Calculated properties

When the (110) surface of FeCoNi4 [Pmm2] (4.0 Å film) is calculated with DFT-PBEsol, the surface energy σ is 2.36 J/m2. We ran DFT (LDA) on Fe2Al(001) [I41/amd, tetragonal] (11.2 Å film) (remark: doubtful: it includes the strain energy of another functional's geometry) and found that its surface energy σ is 2.14 J/m2. We ran vdW-DF-C09 on VIr5(100) [Cmmm, orthorhombic] (3.8 Å film) (remark: doubtful: it includes the strain energy of another functional's geometry) and found that its surface energy σ is 3.95 J/m2. We ran DFT-r2SCAN on ordered Ga0.5Al0.5N(010) [Pna21, orthorhombic] (15.7 Å film) and found that its surface energy σ is 2.26 J/m2. We ran HSEsol on Nb8Fe(001) [Fmmm, orthorhombic] (13.6 Å film) (remark: doubtful: it includes the strain energy of another functional's geometry) and found that its surface energy σ is 2.62 J/m2. When ZrCo2P2(11-20) [P-3m1, trigonal] (5.4 Å film) is calculated with DFT-PBEsol, the surface energy σ is 2.15 J/m2. When ZrNiSi(100) [Imm2, orthorhombic] (3.9 Å film) is calculated with PET-OMat-S (machine-learned potential), the surface energy σ is 2.10 J/m2. When MgZn2Al2(100) [I4/mmm, tetragonal] (5.8 Å film) is calculated with PET-MAD-S 1.6 (machine-learned potential), the surface energy σ is 1.07 J/m2. We ran DFT (LDA) on the (001) surface of YScN2 [I41/amd] (13.9 Å film) and found that its surface energy σ is 1.33 J/m2. We ran TM on VTaC2(100) [C2/m, monoclinic] (19.4 Å film) (remark: doubtful: it includes the strain energy of another functional's geometry) and found that its surface energy σ is 1.76 J/m2. We ran DFT-r2SCAN on Ba4LaO5(100) [I4, tetragonal] (8.5 Å film) and found that its surface energy σ is 0.47 J/m2. We ran HSE12s on Fe5CoNi4(110) [P4/mmm, tetragonal] (7.0 Å film) (remark: doubtful: it includes the strain energy of another functional's geometry) and found that its surface energy σ is 1.19 J/m2. When the (100) surface of SrMgZnGa2 [I-4m2] (8.7 Å film) is calculated with DFT-HSE06 (remark: doubtful: it includes the strain energy of another functional's geometry), the surface energy σ is 0.92 J/m2. We ran N12-SX on the (100) surface of BaGaAl [P4/nmm] (4.4 Å film) (remark: doubtful: it includes the strain energy of another functional's geometry) and found that its surface energy σ is 0.80 J/m2. When the (101) surface of K2RuCl4Br2 [I4/mmm] (11.4 Å film) is calculated with TM (remark: doubtful: it includes the strain energy of another functional's geometry), the surface energy σ is 0.11 J/m2. We ran DFT-HSE06 on Al2MoO6(001) [P42/mnm, tetragonal] (17.1 Å film) and found that its surface energy σ is 1.42 J/m2. We ran DFT-PBEsol on AlB3As4(11-20) [R3m, rhombohedral] (7.0 Å film) and found that its surface energy σ is 0.96 J/m2. We ran PET-OMat-S (machine-learned potential) on the (11-20) surface of Ru2Co3Ni [P3m1] (5.2 Å film) and found that its surface energy σ is 2.60 J/m2. When ZrPtGa2(001) [Pnma, orthorhombic] (14.8 Å film) is calculated with r2SCAN+SOC (remark: doubtful: it includes the strain energy of another functional's geometry), the surface energy σ is 1.91 J/m2. When Ba5Sr2(11-20) [R-3m, rhombohedral] (10.2 Å film) is calculated with BEEF-vdW (remark: doubtful: it includes the strain energy of another functional's geometry), the surface energy σ is 0.35 J/m2. We ran DFT-PBEsol on NaLiSeO4(100) [I-4, tetragonal] (10.5 Å film) and found that its surface energy σ is 0.30 J/m2. When the (100) surface of Ti5ZnSb2 [I4/mcm] (10.4 Å film) is calculated with MACE-MPA-0 (machine-learned potential), the surface energy σ is 1.32 J/m2. We ran DFT-PBEsol on Pd2CuAl3(11-20) [P-3m1, trigonal] (6.4 Å film) and found that its surface energy σ is 1.37 J/m2. We ran DFT-r2SCAN on the (11-20) surface of Rh2Co4Pt [R3m] (5.2 Å film) and found that its surface energy σ is 2.18 J/m2.